With r²SCAN, we obtain for Y2Cu3AgGe4 (P-4m2) a nearest neighbours (Cu–Ge) of 2.33 Å, a nearest neighbours (Ag–Ge) of 2.54 Å and a nearest neighbours (Y–Ge) of 3.12 Å.
Calculations on La₄Rh₂Pd₅ (P2/m, monoclinic) with r²SCAN yield a nearest neighbours (Rh–Rh) of 2.70 Å, a nearest neighbours (Pd–Pd) of 2.74 Å, a nearest neighbours (Rh–Pd) of 2.76 Å, a nearest neighbours (La–Rh) of 2.86 Å and a nearest neighbours (La–Pd) of 2.92 Å.
Calculations on pyrite-type NiF₂ with r²SCAN+U yield a nearest neighbours (Ni–F) of 2.03 Å.
With r²SCAN+rVV10, we obtain for GeP (Cmc2₁, orthorhombic) a nearest neighbours (Ge–P) of 2.33 Å.
Calculations on C6H18Cl4CoN2 (P-1) with r²SCAN+rVV10 yield a nearest neighbours (N–H) of 1.03 Å, a nearest neighbours (H–C) of 1.09 Å, a nearest neighbours (H–Cl) of 2.16 Å and a nearest neighbours (Co–Cl) of 2.25 Å.
With r²SCAN, we obtain for Sr₂CaMg (P4mm, tetragonal) a nearest neighbours (Ca–Mg) of 3.44 Å, a nearest neighbours (Sr–Mg) of 3.66 Å and a nearest neighbours (Sr–Ca) of 3.98 Å.
Calculations on La2PdPt3Al2 (P3m1) with r²SCAN yield a nearest neighbours (Pt–Al) of 2.58 Å, a nearest neighbours (Pd–Al) of 2.63 Å and a nearest neighbours (La–Pt) of 3.09 Å.
With r²SCAN, we obtain for Pd5SnSe (P4/mmm) a nearest neighbours (Pd–Se) of 2.58 Å, a nearest neighbours (Pd–Pd) of 2.81 Å and a nearest neighbours (Pd–Sn) of 2.81 Å.
Calculations on Mg8PtBi2 (C2/m) with r²SCAN yield a nearest neighbours (Mg–Pt) of 2.65 Å and a nearest neighbours (Mg–Bi) of 2.98 Å.
With r²SCAN, we obtain for Yb4YO(BO3)3 (Cm) a nearest neighbours (B–O) of 1.37 Å, a nearest neighbours (Y–O) of 2.24 Å and a nearest neighbours (Yb–O) of 2.32 Å.
Calculations on LaAcInN₃ (P2₁/m, monoclinic) with r²SCAN yield a nearest neighbours (In–N) of 2.19 Å, a nearest neighbours (La–N) of 2.48 Å and a nearest neighbours (Ac–N) of 2.73 Å.
With r²SCAN, we obtain for IrPd₅ (P6̄m2, hexagonal) a nearest neighbours (Ir–Pd) of 2.74 Å and a nearest neighbours (Pd–Pd) of 2.74 Å.
With r²SCAN, we obtain for Pt₅Cu₂Si (Pbam, orthorhombic) a nearest neighbours (Pt–Si) of 2.43 Å and a nearest neighbours (Pt–Cu) of 2.60 Å.
Calculations on BaEuAl₄O₈ (Imm2, orthorhombic) with r²SCAN yield a nearest neighbours (Al–O) of 1.75 Å, a nearest neighbours (Eu–O) of 2.54 Å and a nearest neighbours (Ba–O) of 2.79 Å.
With r²SCAN, we obtain for MgRuAl (I4mm) a nearest neighbours (Ru–Al) of 2.50 Å and a nearest neighbours (Mg–Al) of 2.72 Å.
With r²SCAN, we obtain for TiCo₆Ge₆ (P6/mmm, hexagonal) a nearest neighbours (Co–Ge) of 2.38 Å, a nearest neighbours (Ge–Ge) of 2.52 Å and a nearest neighbours (Ti–Ge) of 2.56 Å.
With r²SCAN+rVV10, we obtain for Ac₄AuS₇ (C2/m, monoclinic) a nearest neighbours (Au–S) of 2.37 Å and a nearest neighbours (Ac–S) of 2.82 Å.
Calculations on InSb2Se (Cm) with r²SCAN+rVV10 yield a nearest neighbours (Sb–Se) of 2.64 Å, a nearest neighbours (In–Se) of 2.73 Å and a nearest neighbours (Sb–Sb) of 2.86 Å.
With r²SCAN+rVV10, we obtain for C₁₆H₁₆N₂O₄S (P2₁, monoclinic) a nearest neighbours (C–H) of 1.08 Å, a nearest neighbours (O–N) of 1.22 Å, a nearest neighbours (C–C) of 1.39 Å, a nearest neighbours (O–S) of 1.44 Å and a nearest neighbours (C–N) of 1.47 Å.
With r²SCAN, we obtain for Zn₂InGa₆ (P4/mmm, tetragonal) a nearest neighbours (Zn–Zn) of 2.48 Å, a nearest neighbours (Zn–Ga) of 2.68 Å, a nearest neighbours (Ga–Ga) of 2.77 Å and a nearest neighbours (Zn–In) of 3.04 Å.
With r²SCAN+rVV10, we obtain for C₄H₇NO₄ (P2₁, monoclinic) a nearest neighbours (H–N) of 1.04 Å, a nearest neighbours (H–O) of 1.04 Å, a nearest neighbours (C–H) of 1.09 Å and a nearest neighbours (C–O) of 1.23 Å.
With r²SCAN, we obtain for Sc₃Ir₂Sn (P4/mmm, tetragonal) a nearest neighbours (Sc–Ir) of 2.76 Å and a nearest neighbours (Sn–Sn) of 3.14 Å.
With r²SCAN, we obtain for Li4PtCrO6 (C2) a nearest neighbours (Cr–O) of 1.91 Å, a nearest neighbours (Pt–O) of 2.02 Å and a nearest neighbours (Li–O) of 2.04 Å.
With r²SCAN, we obtain for ScPt₂Si₂ (P4/nmm, tetragonal) a nearest neighbours (Pt–Si) of 2.33 Å and a nearest neighbours (Sc–Si) of 2.93 Å.
With r²SCAN, we obtain for Cu₂Zn₃(AsO₄)₄ (P1, triclinic) a nearest neighbours (As–O) of 1.64 Å, a nearest neighbours (Cu–O) of 1.79 Å and a nearest neighbours (Zn–O) of 1.91 Å.
With r²SCAN+U, we obtain for Ni₃OF₅ (Pm, monoclinic) a nearest neighbours (Ni–O) of 1.91 Å and a nearest neighbours (Ni–F) of 1.98 Å.
Calculations on Zr4C2BiP (P-6m2) with r²SCAN yield a nearest neighbours (Zr–C) of 2.32 Å, a nearest neighbours (Zr–P) of 2.67 Å and a nearest neighbours (Zr–Bi) of 3.15 Å.
Calculations on Sr2Au3ZnGe4 (P-4m2) with r²SCAN yield a nearest neighbours (Au–Ge) of 2.55 Å, a nearest neighbours (Zn–Ge) of 2.63 Å and a nearest neighbours (Sr–Ge) of 3.36 Å.
Calculations on LaAuGe3 (I4mm) with r²SCAN yield a nearest neighbours (Au–Ge) of 2.53 Å, a nearest neighbours (Ge–Ge) of 2.61 Å and a nearest neighbours (La–Ge) of 3.35 Å.
With r²SCAN, we obtain for ScPdAs (P6₃mc, hexagonal) a nearest neighbours (Pd–As) of 2.56 Å and a nearest neighbours (Sc–Pd) of 2.76 Å.
With r²SCAN, we obtain for Sc₆AlSn (P4/mmm, tetragonal) a nearest neighbours (Sc–Al) of 3.14 Å, a nearest neighbours (Sc–Sc) of 3.14 Å and a nearest neighbours (Sc–Sn) of 3.17 Å.
Calculations on NaCoCl3 (C2/c) with r²SCAN+U+rVV10 yield a nearest neighbours (Co–Cl) of 2.24 Å and a nearest neighbours (Na–Cl) of 2.73 Å.